Computed values

substitutional F at the O site in low-density amorphous InGaZnO$_4$ (ρ = 5.24 g/cm³), mean over sites by HISS + transition-state theory with r²SCAN prefactors (remark: a learned potential made the glass; not checked against measurements; a lower hop is often missed; one hop doesn't show how mobile it is) => log₁₀(k/s⁻¹) for the lowest-barrier F hop to another site, q = +1, 100 °C -5.7, log₁₀(k/s⁻¹) for the lowest-barrier F hop to another site, q = +1, 250 °C -0.3, log₁₀(k/s⁻¹) for the lowest-barrier F hop to another site, q = +1, 400 °C 2.8
Ti(CH3)2Cp2 adsorbed on Si-terminated C54-TiSi2(111) precovered with 13.2 H per nm², 1.82 nm² cell by r²SCAN+rVV10//rev-vdW-DF2 (remark: the same calculation in rev-vdW-DF2 missed its lab check on clean surfaces; the surface itself rearranges; the layer rearranges into a lower form than its reference; the layer has a lower arrangement that the search missed; the search may have missed a lower arrangement of the layer; may include a further rebuilding of the surface) => chemisorption or physisorption energy (negative if bound) -0.65 eV, change in adsorption energy relative to the clean surface (positive = weaker binding) 0.05 eV
freestanding (101)-oriented Hf$_{0.5}$Zr$_{0.5}$O$_2$ thin film 8 cation layers thick, cut from the ferroelectric orthorhombic Pca2_1 phase, polar axis c, Hf and Zr in alternate planes, with 3 NH3 taken up on each face per 37 Å² cell by r²SCAN+rVV10 (remark: not checked against measurements; it may have no barrier to the lower form; some molecules are loosely bound and turn easily; sensitive to the arrangement of H; only metastable) => difference in vacuum energy level, positively poled face minus negatively poled face -1.09 eV
OH-terminated α-cristobalite SiO$_2$(101) with 4.9 single Si-OH groups per nm², gain peak (mostly the O-H stretch of weakly hydrogen-bonded OH bonded to Si) in the infrared difference spectrum (after less before, reacting groups only, field normal to the surface, 20 cm-1 line width) of the step O-H* + Hf(MeCp)2Me(OMe) → O-Hf(MeCp)2Me* + MeOH, 1.6 nm² cell by r²SCAN+rVV10 (remark: not checked against measurements; the product may have lower forms) => IR intensity gained per cell (single-line equivalent at equal height) 15 km/mol
fluorinated monoclinic HfO$_2$(-111) surface (18.3 F/nm²), Mo atom (bonded to O and 4 Cl, and to F of the surface) of intact adsorbed MoOCl4, coverage 0.76 per nm² by r²SCAN+rVV10 (remark: the surface is metastable, as it has a lower form) => Mo–O bond length 1.65 Å, d$_{min}$(Mo–Cl) 2.28 Å, longest Mo–Cl bond 2.34 Å, molybdenum–fluorine bond distance to the surface 2.46 Å, vertical distance above the highest heavy atom of the adsorbate-free surface 2.4 Å
Si-O scission by OH⁻(aq) in SiF$_3$-OZr(OH)$_3$ (Zr silicate cluster), 3 further explicit waters, etchant at 1 mol/L, an alternative to the lowest path found, associative path by LC-ωPBE-D3(BJ)/SMD//B3LYP-D4 (remark: this method missed its lab check; the metal has fewer neighbors than in many solids, so may react far more easily than its film; the metal may hold too few waters; forms with a further bridge, which can be much lower, were left out) => free energy of activation ΔG$_{act}$ (25 °C, max. rise from reactants or any prior minimum) 67.0 kJ/mol
ScBr$_3$_ads + H_ads → ScBr$_2$_ads + HBr_ads on the ScSi(010) surface (axes c < a < b) terminated by both Sc and Si by optB88-vdW//rev-vdW-DF2 (remark: the same calculation in rev-vdW-DF2 missed its lab check; the path's real top is probably higher; probably too high; only an estimate, as no saddle converged; the top lies below the separated reactants or products) => ΔE‡ from the separately adsorbed reactants 3.01 eV
zircon-type ZrSiO$_4$, defect pair of a substitutional La impurity at the Zr site and a substitutional P impurity at the Si site, charge 0, atom: P with 4 O at 1.53 to 1.55 Å, part of the defect by HSE06 ΔSCF on r²SCAN geometries (remark: such values missed their lab check, which had only other elements) => P 2p XPS chemical shift vs. P on the Si site (q = +1) -0.45 eV